Simulation summary

1. monoclinic Na7BiMg2HgTeO12 (C2): r2SCAN meta-GGA lattice thermal conductivity along a at 300 K by the Boltzmann equation in r2SCAN 2.41 W/(m K), lattice thermal conductivity along b at 300 K by the Boltzmann equation in r2SCAN 2.71 W/(m K), lattice thermal conductivity along c at 300 K by the Boltzmann equation in r2SCAN 1.34 W/(m K), free path beyond which half of the heat is carried at 300 K by the Boltzmann equation in r2SCAN 16.7 nm, mean lattice thermal conductivity with one isotope of each element at 300 K by the Boltzmann equation in r2SCAN 2.10 W/(m K), share of the heat-carrying phonons' scattering that is by four-phonon collisions at 300 K by the Boltzmann equation in r2SCAN 11.6 %
2. monoclinic La5Sn2O12 (C2/m): r2SCAN meta-GGA formation energy -3.04 eV/atom
3. LiSb2Se4 (Fd-3m): r2SCAN+rVV10 calculated band gap 0.00 eV
4. orthorhombic Mg(XeF2)2(BF4)2 (Fdd2): r2SCAN+rVV10 density 3.32 g/cm³, energy above competing phases 18 meV/atom, cohesive energy 3.85 eV/atom
5. cubic ordered In0.875Al0.125As (F-43m): DD-RSH-CAM with spin-orbit coupling calculated band gap 0.67 eV
6. cubic CaMg3O4 (Pm-3m): r2SCAN, of the electrons alone, at long wavelengths birefringence 0.000, refractive index 1.804
7. tetragonal Cs8AlO4 (I-42m): r2SCAN meta-GGA volume 53.0 Å³/atom
8. Li2Ga (Cmcm): r2SCAN, for the best-conducting or the mean polarisation (remark: above a zero of ε1 at 1.53 eV that is too damped to count) energy of the lowest plasmon for the best-conducting or the mean polarisation 12.16 eV
9. monoclinic MgBe3Te4 (C2): r2SCAN+rVV10 density 4.67 g/cm³, energy above competing phases 37 meV/atom, cohesive energy 3.49 eV/atom
10. rhombohedral Y2Cu3Zn8Ga6 (R-3m), (10-11)-oriented surface: DFT (PBEsol) surface energy 1.02 J/m2
11. orthorhombic LiCaN (Pna21): r2SCAN meta-GGA volume 14.0 Å³/atom
12. tetragonal CdSb2 (I4122), temperature: 300, bands: hse06, doping: 19: Boltzmann transport with scattering in proportion to the density of states (r2SCAN's bands fitted to HSE06's, with spin-orbit coupling) Seebeck coefficient with 10¹⁹ electrons per cm³ at 300 K, with scattering in proportion to the density of states -64 μV/K, Seebeck coefficient with 10¹⁹ holes per cm³ at 300 K, with scattering in proportion to the density of states 84 μV/K
13. rhombohedral Co5Be3GeSi (R3m): r2SCAN meta-GGA (remark: the magnetic order is undecided) largest atomic moment 0.47 μB, magnetisation 0.00 T, size of the spin polarisation at Fermi level 0.00 %, lead of parallel spins over the best other order -2 meV per magnetic atom
14. hexagonal ScZrTiB6 (P6mm), spin-orbit: if heavy: r2SCAN meta-GGA resistivity at 300 K of a square wire 8 nm wide in r2SCAN, with any correction for spin-orbit coupling 22.7 μΩ cm
15. P2O5 (C2/c), (10-1) surface: DFT (PBEsol) ionization potential 8.29 eV
16. rhombohedral LiMgZnNb4N7 (R3m): r2SCAN meta-GGA magnetic moment 0.00 μB/atom
17. orthorhombic ScGaO3 (Pna21): DFT (PBEsol) calculated band gap 3.79 eV
18. orthorhombic Pt3Zn2Ga (Pmmm), (201)-oriented surface: r2SCAN+rVV10 work function 4.82 eV
19. BaLaAg2O4 (P4/mmm), (201) surface: r2SCAN meta-GGA surface energy 0.68 J/m2
20. cubic AlHf4Se4S4 (F-43m): r2SCAN+rVV10 least plasma energy over polarisations 1.84 eV, ratio of the second-greatest to the greatest of the three principal plasma energies 1, share of sunlight that a flat surface absorbs 74 %, transmittance of daylight through a film 200 nm thick 13 %, plasmonic quality −ε1/ε2 at 555 nm 0.00, reflectance at 555 nm 23 %
21. triclinic Cs2Al2OSe3 (P-1): DD-r2SCANH with spin-orbit coupling excess of the least direct gap over the band gap by DD-r2SCANH 0.00 eV
22. hexagonal Mo4N3H (P63/mmc): DFT (PBEsol) shear modulus 204 GPa, Young's modulus 512 GPa
23. tetragonal Li2CuTaTe4 (P-42m), temperature: 300: Boltzmann equation in r2SCAN mean lattice thermal conductivity at 300 K by the Boltzmann equation in r2SCAN 3.04 W/(m K), lattice thermal conductivity in its worst direction at 300 K by the Boltzmann equation in r2SCAN 2.00 W/(m K), ratio of the best direction's lattice thermal conductivity to the worst's at 300 K by the Boltzmann equation in r2SCAN 2.55, mean width of the phonons, as a share of their frequency, in r2SCAN at 300 K 2.3 %, share of the lattice thermal conductivity that is tunnelling between modes at 300 K by the Boltzmann equation in r2SCAN 1.16 %
24. monoclinic LaBiO4 (C2/c): an independent-particle absorption spectrum (r2SCAN, shifted to HSE06's gap) calculated height of the onset of absorption above the band gap 0.16 eV
25. OsSi (Pm-3m): r2SCAN meta-GGA shear modulus 147 GPa, Young's modulus 383 GPa
26. BaAl3 (P63/mmc): r2SCAN, for the best-conducting or the mean polarisation energy of the lowest plasmon for the best-conducting or the mean polarisation 10.83 eV
27. monoclinic Co2V2O7 (P21/c), temperature: 300: r2SCAN+U (remark: without scattering by spins) lattice thermal conductivity in its best direction at 300 K by the Boltzmann equation in r2SCAN+U 6.22 W/(m K), mean lattice thermal conductivity with one isotope of each element at 300 K by the Boltzmann equation in r2SCAN+U 5.71 W/(m K), lattice thermal conductivity along a at 300 K by the Boltzmann equation in r2SCAN+U 5.20 W/(m K), lattice thermal conductivity along b at 300 K by the Boltzmann equation in r2SCAN+U 6.22 W/(m K), lattice thermal conductivity along c at 300 K by the Boltzmann equation in r2SCAN+U 5.50 W/(m K)
28. Cr5O12 (P21/c): r2SCAN+U formation energy -1.84 eV/atom [measured: Cr5O12 (Pbcn): formation enthalpy = -2888.9 kJ/mol (298 K)]
29. monoclinic MgAl2Zr7N11 (Cm): r2SCAN meta-GGA width of the hyperbolic range of photon energy 0.18 eV, chroma C* 23, lightness L* 43, redness a* 8, yellowness b* -21, least plasma energy over polarisations 0.08 eV
30. Na4Cu2TiGeO8 (P-1): r2SCAN+U (remark: the magnetic order is undecided) largest atomic moment 0.69 μB, magnetisation 0.14 T, lead of parallel spins over the best other order 0.0 meV per magnetic atom
31. rock-salt PtC, (110)-oriented surface: r2SCAN meta-GGA (remark: perhaps lowered by a distortion) surface energy 0.40 J/m2
32. L12 Fe3Ge: DFT (PBEsol) phonon-limited resistivity at 300 K along the best direction 23.71 μΩ cm, mean spin polarisation of a current that phonons alone scatter 37 %, size of the mean spin polarisation of a current that phonons alone scatter 37 %, largest spin polarisation along any direction of a current that phonons alone scatter 37 %